Calculated properties

Task: estimate the DFT-r2SCAN result for the 99Ru Mössbauer spectrum of tetragonal NbVMoRu [No. 99].
Answer: Ru isomer shift relative to Ru metal 0.01 mm/s, nuclear quadrupole coupling constant of ruthenium -0.35 mm/s, electric field gradient Vzz at Ru -4.54 ×10²¹ V/m² and ηQ(Ru) 0.00

Task: estimate the DFT-r2SCAN result for monoclinic LaBS₃O₁₂ [No. 15].
Answer: S–O nearest-neighbor distance 1.44 Å, B–O nearest-neighbor distance 1.45 Å and La–O nearest-neighbor distance 2.40 Å

Q: What does r2SCAN+rVV10 shifted to the HSE06 gap give for CH3NH3SnBr3 [Pm]?
A: The calculated absorption onset relative to the band gap is 0.08 eV, the E_onset (direct absorption, α = 10/μm) is 2.22 eV, the direct-transition absorption coefficient α(589 nm) is 8.6 per μm and the maximum theoretical PV efficiency for a 0.5-micrometer-thick absorber (direct absorption only) is 30.8 %.

Q: What does DFT-r2SCAN give for L12 NbZn₃ [No. 221]?
A: The electric field gradient Vzz at Nb is 0.00 ×10²¹ V/m², the electric field gradient Vzz at Zn is 6.82 ×10²¹ V/m², the ηQ(Zn) is 0.00, the magnitude of the Zn quadrupole coupling constant is 20.1 MHz and the maximum zinc nuclear quadrupole resonance (NQR) frequency is 6.04 MHz.

Q: What does r2SCAN+rVV10 give for monoclinic C₁₂H₈N₂O₅ [No. 15]?
A: The E_above_hull is 482 meV atom⁻¹, the cohesive energy per atom is 5.11 eV/atom and the crystal density is 1.61 g cm⁻³.

Task: estimate the DFT-r2SCAN result for trigonal Hf₂CuAuGa₂ [No. 156].
Answer: 11 component of the elastic stiffness tensor in Voigt notation 255 GPa, 12 component of the elastic stiffness tensor in Voigt notation 116 GPa, 13 component of the elastic stiffness tensor in Voigt notation 86.2 GPa, 33 component of the elastic stiffness tensor in Voigt notation 201 GPa, 44 component of the elastic stiffness tensor in Voigt notation 91.2 GPa and 14 component of the elastic stiffness tensor in Voigt notation 11.7 GPa

Task: estimate the DFT-r2SCAN result for orthorhombic CuSb₂ [No. 58].
Answer: average volume of copper atoms by Bader partitioning 14.8 Å³ and average volume of antimony atoms by Bader partitioning 27.3 Å³

Task: estimate the DFT-r2SCAN result for orthorhombic GeB₂S₄ [No. 66].
Answer: cell volume per atom 17.0 Å3/atom

Task: estimate the r2SCAN+rVV10 shifted to the HSE06 gap result for orthorhombic K₄AtBr₃ [No. 65].
Answer: E_onset (direct absorption, α = 1/μm) 4.72 eV, calculated absorption onset relative to the band gap 0.28 eV, E_onset (direct absorption, α = 10/μm) 5.80 eV, direct-transition absorption coefficient α(589 nm) 0.00 per μm and maximum theoretical PV efficiency for a 0.5-micrometer-thick absorber (direct absorption only) 0.0 %

Task: estimate the DFT-HSE06 result for Gd4CoAt5 [P-1].
Answer: calculated Eg (direct) 0.27 eV

Task: estimate the DFT-HSE06 result for monoclinic ordered Ba₀.₅Ca₀.₅I₂ [No. 10].
Answer: calculated Eg (direct) 4.21 eV, calculated electronic band gap Eg with SOC included 3.95 eV and calculated lowest direct energy gap with spin–orbit effects 3.95 eV

Q: What does r2SCAN+rVV10 give for triclinic C₉H₁₂N₄O₃ [No. 2]?
A: The average Bader charge of C is 0.63 e, the average Bader charge of H is 0.30 e, the average Bader charge of O is -1.29 e and the average Bader charge of N is -1.36 e.

Task: estimate the DFT-r2SCAN result for ZnAl2Se4 [P-42m].
Answer: magnitude of the Al quadrupole coupling constant 0.740 MHz, maximum aluminum nuclear quadrupole resonance (NQR) frequency 0.219 MHz, electric field gradient Vzz at Se -16.9 ×10²¹ V/m² and ηQ(Se) 0.29

Q: What does DFT-r2SCAN give for tetragonal V₄FePt₅ [No. 123]?
A: The logarithmic volume derivative of the magnetic moment is 0.68 and the bulk modulus −V(∂P/∂V) is 252 GPa.

Task: estimate the r2SCAN+rVV10 result for monoclinic Ag₅Sn₂Te₇ [No. 5].
Answer: formation energy per atom -0.11 eV/atom

Q: What does r2SCAN+rVV10 give for trigonal Cs₂AgRuCl₆ [No. 164]?
A: The calculated energy band gap is 0.30 eV.